Computed values

| Crystal | Symmetry | System | Functional | Remark | Result |
|---|---|---|---|---|---|
| monoclinic HfO2 | P2_1/c, #14 | Zr–Sn defect pair (Zr_Hf–Sn_Hf), charge -2, atom: O with 1 Zr at 1.98 Å, 1 Hf at 2.08 Å and 1 Sn at 2.17 Å, 2.0 Å from the defect | r2SCAN | - | ground-state Bader charge of O -1.29 e; change in O Bader charge relative to the perfect crystal 0.00 e |
| one Sc atom on free-standing monolayer 1H-MoTe2 with one Mo vacancy | - | - | RPBE on r²SCAN+rVV10 geometries | the same calculation in r2SCAN+rVV10 missed its lab check | E_sheet + E_free atom − E_sheet+atom at the most stable site 7.79 eV; saddle-point energy for permeation relative to the free atom -3.45 eV; ΔE_min (ref. adatom on pristine sheet) -6.61 eV; transition-state energy of through-layer migration, adatom on the pristine layer as reference -2.26 eV |
| 4H-CSi | - | Fe-on-Si substitution (Fe_Si), 4H phase, 1×10²⁰ defects/cm³ on Si h sites, +2 charge state, spin moment 2 μ_B each, excluding scattering by free carriers | PBEsol (partly with r²SCAN force constants) + T-matrix and Boltzmann transport | the same calculation in r2SCAN missed its lab check on dopants that give free carriers; the defect's scattering is probably a little low; leaves out scattering by the defect's spin or reorientation; from a small supercell, whose images affect the defect strongly; sensitive to a small gap between the defect's levels | mean defect scattering rate of 2 THz phonons 0.23 ns⁻¹; mean defect scattering rate of 3 THz phonons 1.3 ns⁻¹; mean defect scattering rate of 4 THz phonons 4.9 ns⁻¹; mean defect scattering rate of 6 THz phonons 120 ns⁻¹; mean defect scattering rate of 8 THz phonons 110 ns⁻¹; mean defect scattering rate of 12 THz phonons 110 ns⁻¹ |
| amorphous HfO2 on amorphous InGaZnO4 | - | O atom (bonded to 3 Hf at 2.02 to 2.15 Å; 0.5 Å from the defect's centre; 2.3 Å into the amorphous HfO2 from the interface) at an O vacancy (charge +2; 1.9 Å into the amorphous HfO2 from the interface) in a stack | PBEsol ΔSCF on HSE06 geometries | atoms' shifts narrowly missed their lab check; one small model of the interface; includes a wider rearrangement of the stack; atoms move off their sites; the defect has rebonded away from its first site | O 1s chemical shift from the average binding energy in the bulk-like region of the amorphous HfO2 in the absence of the defect 0.40 eV; oxygen 1s chemical shift excluding final-state screening, referred to the average photoemission line inside the amorphous HfO2 film without the defect 0.40 eV; O 1s CLS, screening part (ref. mean line inside defect-free a-HfO2) 0.00 eV |
| amorphous Ga-Zn oxide (Ga:Zn = 1:5) | - | O atom (bonded to 1 Ga and 3 Zn; 3.56 Å from the defect) at interstitial H (charge +1; as a hydroxyl; nearest metals Zn at 2.4 Å, Zn at 2.5 Å, Zn at 2.5 Å, Zn at 2.6 Å and Zn at 2.8 Å) | r2SCAN | such values missed their lab check; a learned potential made the glass; includes a lasting rearrangement of the glass | ¹⁷O C_Q 2.60 MHz; electric field gradient asymmetry parameter 0.57 |
| bare Cu(100) | - | band of the Cu-O stretch of O bonded to Cu and Mo (one mode per cell) at the reacting site after the step MoO2Cl2 → MoO2Cl* + Cl*, 1.0 nm² cell | PBEsol | the product may have lower forms | d_avg of the bonds involved in the stretching mode 1.994 angstrom |
| m-O2Zr | - | N–N defect pair (N_O–N_O), charge +1, spin 1/2, on the O site with 3 Zr at a mean 2.09 Å and the O site with 3 Zr at a mean 2.09 Å, about C1 symmetry, nucleus: Zr with 6 O at 2.09 to 2.27 Å and 1 N at 2.22 Å, 3.03 Å from the atom with the most spin | r²SCAN on HSE06 geometries | - | quadrupolar coupling constant of ⁹¹Zr -28.6 MHz; Voronoi spin population of the atom 0.039 electrons |
| transition state in the aqueous cleavage of the Si-Si bond of SiH(SiH3)2-SiH3 (a cluster model of silicon) by water | - | 4 further explicit waters, in pure water, direct path with no adduct; at this point: Si-O forms, Si-Si breaks and H transfer | ωB97M-V/SMD//B3LYP-D4 | - | Wiberg bond index of the Si–Si bond to the leaving group 0.30; net atomic charge of the silicon centre from intrinsic atomic orbitals 0.54 e; partial charge on the leaving silicon from intrinsic atomic orbital analysis -0.16 e; bond order (Wiberg) of the nascent Si–O bond 0.63 |